DFT results

crystal; symmetry; case; method; remark; result; experiment
Sc₄FeCu₃; Pmmm; -; DFT (PBEsol); -; average volume per atom 16 Å3/atom; -
C₅FeO₅; C2/c; -; MGGAC; doubtful; hole conductivity effective mass (directional harmonic mean) 6.495 m₀; -
Ti₂NbSiGe₅; C2; -; SCAN+rVV10; -; mean density of states in a window of roughly ±0.2 eV centred on E_F 0.320 states/eV per atom; -
tin ditelluride (SnTe₂); P6₃mc; -3% biaxial strain in the (0001) plane; hybrid DFT (HSE06); -; mean density of states in a window of roughly ±0.2 eV centred on E_F 0.227 states/eV per atom; -
TaCu; P2₁/m; on the lattice of TaRh; DFT (r2SCAN); -; "mean density of states in a window of roughly ±0.2 eV centred on E_F 0.821 states/eV per atom; Fermi-surface average of v_F 3.758 10⁵ m/s; Voigt–Reuss–Hill shear modulus 38.80 GPa; aggregate Young's modulus Y (VRH) 106.7 GPa; Poisson's ratio (Voigt–Reuss–Hill average) 0.375; aggregate compressional wave velocity V_P 3.882 km/s"; -
YLuAu2In4; Amm2; -; DFT (r2SCAN); -; average volume per atom 23 Å3/atom; -
SrCaS2O8; R-3; +1.6% uniaxial strain along [0001]; LAK; -; hole conductivity effective mass (directional harmonic mean) 2.734 m₀; -
ZnIn₂GeO₆; R3; -; hybrid DFT (HSE06); -; E_form -1.6 eV per atom; -
InAl₃P₂As₂; Cmm2; -; DFT (PBEsol); -; E_form -0.4 eV per atom; -
plutonium monosulphide (PuS); P6₃/mmc; started as NiAs type; DFT (r2SCAN); -; E_form -2.0 eV per atom; PuS (Fm-3m): formation enthalpy = -105 kcal/mol (298 K)
LiLuH₄; I4₁/a; -; hybrid DFT (HSE06); -; computed band gap E_g 3.8 eV; -
SnSb₄Se₇; P3̄m1; -; r2SCAN+rVV10; without LO-TO splitting; maximum zone-center phonon frequency (no LO-TO splitting) 207 cm⁻¹; -